DFT results

| Crystal | Space group | Method | Remark | Result |
|---|---|---|---|---|
| Fe2P-type BaI$_{2}$ | - | HSE06 | - | calculated min. direct gap 3.976 eV |
| NbW3 | P4/mmm | PET-MAD-S 1.6 (machine-learned potential) | without LO-TO splitting | highest-frequency Γ mode without LO–TO splitting 229 cm^-1 |
| rhombohedral ordered PbSnSe$_{0.5}$Te$_{1.5}$ | R$\bar{3}$m | MACE-MPA-0 (machine-learned potential) | without LO-TO splitting | highest-frequency Γ mode without LO–TO splitting 143 cm^-1 |
| trigonal RbCdSbF$_{6}$ | P312 | PBEsol | - | atomic volume 20.2 A^3/atom |
| SrCaLa2Pt8 | C2/m | SevenNet-0 (machine-learned potential) | doubtful: it relaxed to a cell whose proportions differ from the given one's by over 8% | bulk modulus B 69 GPa |
| trigonal LiHgBiF$_{6}$ | P3 | r2SCAN+D3(BJ)+SOC | - | formation energy from the elements -2.34 eV/atom |
| rhombohedral LiClF$_{2}$ | R$\bar{3}$m | PBEsol | doubtful: the cell is unstable against strain in DFT | elastic stiffness coefficient c$_{11}$ 49.70 GPa; elastic stiffness coefficient c$_{12}$ 21.01 GPa; elastic stiffness coefficient c$_{13}$ 24.74 GPa; elastic stiffness coefficient c$_{33}$ 147.2 GPa; elastic stiffness coefficient c$_{44}$ -8.74 GPa |
| orthorhombic ordered Cd$_{0.5}$Zn$_{0.5}$Se$_{0.25}$Te$_{0.75}$ | Pmm2 | PET-OMat-S (machine-learned potential) | - | softest optical mode frequency at q = 0 (negative if unstable) 38.74 cm^-1; mean phonon thermal conductivity κ$_{ph}$ at a temperature of 300 K 4.470 W/(m K); average κ$_{L}$ at 300 K (isotopically pure) 4.548 W/(m K) |
| cubic Ru$_{2}$Si | Fm$\bar{3}$m | PBEsol | - | atomic volume 14.4 A^3/atom |
| rhombohedral ordered In$_{0.2}$Al$_{0.8}$P$_{0.8}$As$_{0.2}$ | R3m | r2SCAN | - | atomic volume 22.0 A^3/atom |
| rhombohedral Na$_{2}$RuBr$_{6}$ | R$\bar{3}$ | LDA | - | magnetization M 0.22 μ_B/atom |
| monoclinic GaAlB$_{2}$As$_{3}$P | Pm | r2SCAN | - | formation energy from the elements -0.16 eV/atom |